Computed values

[ωB97M-V/SMD//B3LYP-D4 with 12 explicit outer waters] solution equilibrium [MoO4]^2- + C6H5NO2 <=> [MoO3(C6H4NO2)(OH)]^2- with water as the solvent, ligand, in any protonation state: picolinate (remark: not checked against measurements, and ωB97M-V/SMD's mean absolute error on binding constants is 1.8 log units): common logarithm of the reaction equilibrium constant at 25 °C = 0.2, standard Gibbs free energy of reaction at 25 °C = -1.3 kJ mol⁻¹
[rev-vdW-DF2] chlorine atom replacing selenium in a free-standing 1T-HfSe2 monolayer (remark: depends on the cell's size; a lower bound, as the guest's own compounds aren't counted; not checked against measurements): E_f (q = 0, Hf-rich, μ_Cl from Cl2 gas) = -2.67 eV, E_f (q = 0, Se-rich, μ_Cl from Cl2 gas) = -0.75 eV
[LAK on r²SCAN geometries] glassy Ga2O3, H atom (neighbours Ga at 1.65 Å (which has 5 O), Ga at 1.81 Å (3 O); nearest O at 2.45 and 2.54 Å) at an O vacancy holding one H (charge 0; as H on metal; the missing O was bonded to 3 Ga; nearest metals Ga at 1.7 Å, Ga at 1.8 Å, Ga at 1.9 Å, Ga at 3.3 Å and Ga at 3.3 Å) (remark: not checked against measurements; a learned potential made the glass; this form is never the stable one in HSE06): A_iso(¹H) = 91 MHz, smallest-magnitude principal value of the ¹H hyperfine tensor = 82.0 MHz, second-strongest principal hyperfine coupling to the hydrogen-1 nucleus = 86.0 MHz, A_max(¹H) (hyperfine principal value of largest magnitude) = 104 MHz
[ωB97M-V//ωB97X-D3(BJ)] reactant complex of the gas-phase ligand exchange Al(CH3CH(CH3)O)(CH3)2 + AlCl3 → Al(CH3)2Cl + Al(CH3CH(CH3)O)Cl2, singlet (remark: not checked against measurements): ΔH(298 K) relative to separated reactants = -115.7 kJ mol⁻¹
[r²SCAN+rVV10//rev-vdW-DF2] CHC(O)O* → CC(O)O* + H* on Mo(110) (remark: not checked against measurements): reaction energy with each species adsorbed separately = -0.40 eV
[CCSD(T)//ωB97X-D3(BJ)] the gas-phase dissociative electron attachment e⁻ + SnMe3Br → SnMe2Br⁻ + CH3 (remark: not checked against measurements): thermochemical threshold Eth(0 K) = 0.52 eV
[r²SCAN-D4//ωB97X-D3(BJ)] dissociative attachment (e + CdF → Cd + F⁻, gas phase) (remark: not checked against measurements): thermochemical threshold Eth(0 K) = -0.56 eV
[ωB97X-D3(BJ)] initial complex of SiHCl3 with Al(C2H5)3 on the gas-phase ligand-exchange pathway to SiHCl2CH2CH3 + Al(C2H5)2Cl, singlet: d(Al–Cl) for the bond formed by the reaction = 2.70 Å, Mayer bond order (MBO) of the Al–Cl bond created during the reaction = 0.21
[r²SCAN] amorphous multicomponent oxide with In, Ga and Zn cations in a mole ratio of 4:2:3, Ga atom (bonded to 5 O at 1.85 to 2.31 Å), defect-free, quenched sample 6 (remark: such values missed their lab check; a learned potential made the glass): C_Q(⁷¹Ga) = 16.9 MHz, EFG asymmetry parameter η = 0.20
[HSE06 on r²SCAN geometries] amorphous Ga-Zn oxide (Ga:Zn = 1:1), O atom (neighbours Ga at 1.86 Å (which has 3 O), Zn at 1.90 Å (4 O), Zn at 1.94 Å (5 O); 2.87 Å from the defect) at an O vacancy (charge +1; the missing O was bonded to 2 Ga and 1 Zn; nearest metals Ga at 1.6 Å, Zn at 2.6 Å, Ga at 2.7 Å, Ga at 3.1 Å and Zn at 3.2 Å) (remark: not checked against measurements; a learned potential made the glass; this form is never the stable one in HSE06): ¹⁷O isotropic hyperfine coupling constant = -66.4 MHz, principal ¹⁷O hyperfine coupling constant of smallest magnitude = -54.6 MHz, intermediate-magnitude principal value of the ¹⁷O hyperfine tensor = -55.1 MHz, ¹⁷O HFC tensor principal value of greatest magnitude = -89.4 MHz
[r²SCAN+rVV10] clean Ru(0001) surface, reaction [C2H3O2]* + HfCp(OMe)3 → OMe* + [C2H3O2]Hf(C5H5)(OMe)2* (HfCp(OMe)3 = (cyclopentadienyl)trimethoxohafnium) at a full inhibitor layer of acetic acid (bound by AcOH → C2H3O2* + ½ H2; 7.6 per nm²), less one molecule per cell,, 1.57 nm² cell (remark: not checked against measurements; from a constrained structure, not a true saddle): ETS relative to the separated reactants = 0.06 eV, activation barrier relative to the adsorbed state = 0.94 eV
[HISS] β-Si3N4 (space group P63/m), interstitial Rh, net spin 0 μB at charge -1 and 1 μB at charge -2 (remark: one charge is never the lowest (negative U); from an extrapolated curve; such values missed their lab check): lattice relaxation energy in charge state -2, starting from the relaxed structure of charge state -1 = 1.08 eV, Huang–Rhys factor in charge state -2, starting from the geometry of charge state -1 = 26
[rev-vdW-DF2] a 6-layer stack of MoSe2 in AbA BcB CaC AbA BcB CaC stacking, sites lettered from the bottom, anions in capitals (remark: not checked against measurements): avg. ESP at layer 2 atoms minus avg. ESP at layer 1 atoms (bottom-up numbering) = -43.6 mV, avg. ESP at layer 3 atoms minus avg. ESP at layer 2 atoms (bottom-up numbering) = -54.9 mV, avg. ESP at layer 4 atoms minus avg. ESP at layer 3 atoms (bottom-up numbering) = -54.7 mV, avg. ESP at layer 5 atoms minus avg. ESP at layer 4 atoms (bottom-up numbering) = -54.8 mV, avg. ESP at layer 6 atoms minus avg. ESP at layer 5 atoms (bottom-up numbering) = -63.4 mV
[r²SCAN+rVV10] bare Cu(110), H2 adsorbed, 1.08 nm² cell: molecular ΔE_ads (negative for binding) = -0.17 eV
[optB88-vdW//r²SCAN+rVV10] clean Pt(111) surface, reaction HfCp2Me2 → Hf(C5H5)Me2* + C5H5* (HfCp2Me2 = bis(cyclopentadienyl)dimethylhafnium), 1.07 nm² cell (remark: not checked against measurements; its electronic state is in doubt): reaction energy before product desorption, relative to the separated reactants = -2.00 eV
[HSE06 ΔSCF on r²SCAN+rVV10 geometries] clean (10-10)-oriented AlN surface, C atom (bonded to 2 H and C, and to N of the surface) of intact adsorbed C2H4, coverage 1.08 per nm² (remark: not checked against measurements): C 1s binding energy shift relative to C bonded to 2 H and C in gas-phase C2H4 = -0.79 eV